{"formula": "m-ZrO2 (100) slab in vacuum (P21/c, 6 cation layers)", "case": "with 1 × (O replaced by NH) on each face per 28 Å² cell", "xc": "HSE06 on r²SCAN+rVV10 geometries", "remark": "not checked against measurements", "E_surf (mean of both faces, relative to the crystal and free NH3 and H2O at 0 K) [J/m2]": 2.24, "energy above the monoclinic bulk (space group P21/c), with NH3 and H2O referenced to the free molecules at 0 K [meV per cation]": 646.0, "ΔE per O → NH substitution vs. the bare slab (NH3 in, H2O out, negative if favorable) [eV]": 1.068}
{"formula": "m-Hf0.5Zr0.5O2 (-111) slab in vacuum (P21/c, 5 cation layers)", "case": "Hf and Zr in alternate planes, at -1.5% biaxial strain, bare", "xc": "one-shot HSE06 on r²SCAN+rVV10 orbitals and geometries", "remark": "not checked against measurements", "E_surf (mean of both faces, relative to the equally strained crystal) [J/m2]": 1.02, "E − E_bulk(monoclinic P21/c, unstrained) [meV per cation]": 295.8, "energy of the bulk counterpart under the same strain above the strain-free bulk P21/c phase [meV per cation]": 24.2}
{"formula": "freestanding nanosheet of polar Pmn2_1-phase HfO2 with (110) faces and 8 cation layers", "case": "indexed on a 3.4 × 5.1 × 3.8 Å cell, bare", "xc": "LDA on r²SCAN+rVV10 geometries", "remark": "not checked against measurements", "E_surf (mean of both faces) [J/m2]": 1.58, "energy difference E − E_m (m: bulk monoclinic P21/c phase) [meV per cation]": 387.7, "polymorph energy of the bulk from which the slab was cut, measured from the monoclinic (P21/c) bulk [meV per cation]": 101.0, "absolute vacuum-level difference between the two surfaces [eV]": 0.01}
{"formula": "a free-standing (001) film of 6 cation layers cut from anatase (I41/amd) TiO2", "case": "at -2% biaxial strain, bare", "xc": "HSE06 on r²SCAN+rVV10 geometries", "remark": "not checked against measurements", "E_surf (mean of both faces, relative to the equally strained crystal) [J/m2]": 1.02, "absolute vacuum-level difference between the two surfaces [eV]": 0.00}
{"formula": "6-cation-layer free-standing (100) slab of α-PbO2-structured SnO2 (Pbcn)", "case": "indexed on a 4.7 × 5.7 × 5.2 Å cell, bare", "xc": "LDA on r²SCAN+rVV10 geometries", "remark": "not checked against measurements", "E_surf (mean of both faces) [J/m2]": 1.94, "total energy referenced to the bulk rutile structure (space group P42/mnm) [meV per cation]": 642.0, "energy of the parent bulk crystal relative to bulk rutile (P42/mnm) [meV per cation]": 36.8, "absolute vacuum-level difference between the two surfaces [eV]": 0.00}
{"formula": "(10-10)-cut slab of B4 (wurtzite, P63mc) AlN with 6 cationic layers and vacuum on both sides", "case": "3×2 cell, bare", "xc": "one-shot HSE06 on r²SCAN+rVV10 orbitals and geometries", "remark": "not checked against measurements", "E_surf (mean of both faces) [J/m2]": 2.36, "total energy with respect to the bulk wurtzite structure (space group P63mc) [meV per cation]": 378.9}
{"formula": "C2/m β-Ga2O3 as a free-standing (100) film of 6 cation layers", "case": "indexed on a 12.2 × 3.0 × 5.8 Å cell, 2×1 cell, bare", "xc": "PBEsol on r²SCAN+rVV10 geometries", "remark": "not checked against measurements", "E_surf (mean of both faces) [J/m2]": 0.59, "energy relative to the bulk β (C2/m) phase [meV per cation]": 108.8, "absolute vacuum-level difference between the two surfaces [eV]": 0.00}